Calculated properties

Within HSE06 on r2SCAN geometries, the O atom (of those within 4 Å) whose 1s level changes most at interstitial H (charge -1) in amorphous indium zinc oxide with an atomic In:Zn ratio of 2:1 (remark: such values missed their lab check; a learned potential made the glass; some sites may ionize in a larger cell; some sites aren't minima in HSE06; some sites include a lasting rearrangement of the glass; most sites probably have a lower form) is found to have a magnitude of the ¹⁷O quadrupole coupling constant C_Q (e²qQ/h), mean of 6 sites bonded to 3 In of 4.75 MHz, a 10-site mean of the magnitude of C_Q = eQV_zz/h for O-17 bound to 3 In and 1 Zn of 2.77 MHz, a magnitude of the ¹⁷O quadrupole coupling constant C_Q (e²qQ/h), mean of 4 sites bonded to 4 In of 3.17 MHz and a 3-site mean of the magnitude of C_Q = eQV_zz/h for O-17 bound to 1 In and 2 Zn of 4.44 MHz.
Within HSE06 on r2SCAN geometries, the O atom (of those within 4 Å) whose 1s level changes most at an O vacancy (charge 0) in amorphous indium zinc oxide with an atomic In:Zn ratio of 1:2 (remark: such values missed their lab check; a learned potential made the glass; some sites may ionize in a larger cell; some sites aren't minima in HSE06; some sites include a lasting rearrangement of the glass) is found to have a 9-site mean of the magnitude of C_Q = eQV_zz/h for O-17 bound to 1 In and 3 Zn of 2.10 MHz.
Within LAK on r2SCAN geometries, a hydroxyl's O at an O vacancy holding two H (charge +2) in amorphous gallium zinc oxide with an atomic Ga:Zn ratio of 1:2 (remark: such values missed their lab check; a learned potential made the glass; some sites include a lasting rearrangement of the glass) is found to have an average absolute ¹⁷O quadrupole coupling constant C_Q for 7 sites of 5.55 MHz, a 7-site minimum of the magnitude of C_Q = eQV_zz/h for O-17 of 4.32 MHz, a maximum absolute nuclear quadrupole coupling constant C_Q of oxygen-17 among 7 sites of 6.55 MHz and a standard deviation (1σ) of the magnitude of the ¹⁷O quadrupolar coupling constant C_Q over 7 sites of 0.88 MHz.
Within LAK on r2SCAN geometries, the O atom (of those within 4 Å) whose 1s level changes most at an O vacancy (charge 0) in amorphous indium zinc oxide with an atomic In:Zn ratio of 5:1 (remark: such values missed their lab check; a learned potential made the glass; most sites may ionize in a larger cell; some sites aren't minima in HSE06; some sites include a lasting rearrangement of the glass) is found to have a 8-site mean of the magnitude of C_Q = eQV_zz/h for O-17 bound to 3 In and 1 Zn of 2.30 MHz and a magnitude of the ¹⁷O quadrupole coupling constant C_Q (e²qQ/h), mean of 4 sites bonded to 4 In of 2.26 MHz.
Within LAK on r2SCAN geometries, the O atom (of those within 4 Å) whose 1s level changes most at an O vacancy holding one H (charge -1; with two electrons trapped on metals) in amorphous In-Ga oxide (In:Ga = 1:1) (remark: such values missed their lab check; a learned potential made the glass; some sites may ionize in a larger cell; some sites aren't minima in HSE06; some sites include a lasting rearrangement of the glass; most sites are probably less stable than at charge +1) is found to have an average absolute ¹⁷O quadrupole coupling constant C_Q for 33 sites of 3.60 MHz, a 33-site minimum of the magnitude of C_Q = eQV_zz/h for O-17 of 1.40 MHz, a maximum absolute nuclear quadrupole coupling constant C_Q of oxygen-17 among 33 sites of 5.40 MHz, a standard deviation (1σ) of the magnitude of the ¹⁷O quadrupolar coupling constant C_Q over 33 sites of 1.16 MHz, a 10-site mean of the magnitude of C_Q = eQV_zz/h for O-17 bound to 2 In and 1 Ga of 4.12 MHz and a magnitude of the ¹⁷O quadrupole coupling constant C_Q (e²qQ/h), mean of 4 sites bonded to 3 In of 3.67 MHz.
The O atom (of those within 4 Å) whose 1s level changes most at an O vacancy (charge +2) in amorphous phase of In-Ga-Zn-O with 1:1:4 cation stoichiometry was studied in DFT (r2SCAN) (remark: such values missed their lab check; a learned potential made the glass; some sites include a lasting rearrangement of the glass), where its magnitude of the ¹⁷O quadrupole coupling constant C_Q (e²qQ/h), mean of 4 sites bonded to 4 Zn equals 1.67 MHz.
The O atom (of those within 4 Å) whose 1s level changes most at an O vacancy holding two H (charge 0) in low-density amorphous InGaZnO$_4$ (5.24 g/cm³) was studied in LAK on r2SCAN geometries (remark: such values missed their lab check; a learned potential made the glass; some sites include a lasting rearrangement of the glass), where its average absolute ¹⁷O quadrupole coupling constant C_Q for 9 sites equals 3.29 MHz, its 9-site minimum of the magnitude of C_Q = eQV_zz/h for O-17 equals 1.10 MHz, its maximum absolute nuclear quadrupole coupling constant C_Q of oxygen-17 among 9 sites equals 4.64 MHz and its standard deviation (1σ) of the magnitude of the ¹⁷O quadrupolar coupling constant C_Q over 9 sites equals 1.26 MHz.
The O atom (of those within 4 Å) whose 1s level changes most at an O vacancy holding one H (charge +1) in Ga$_2$O$_3$ in the amorphous phase was studied in DFT (r2SCAN) (remark: such values missed their lab check; a learned potential made the glass; some sites include a lasting rearrangement of the glass), where its average absolute ¹⁷O quadrupole coupling constant C_Q for 24 sites equals 5.66 MHz, its 24-site minimum of the magnitude of C_Q = eQV_zz/h for O-17 equals 2.50 MHz, its maximum absolute nuclear quadrupole coupling constant C_Q of oxygen-17 among 24 sites equals 7.37 MHz and its standard deviation (1σ) of the magnitude of the ¹⁷O quadrupolar coupling constant C_Q over 24 sites equals 1.06 MHz.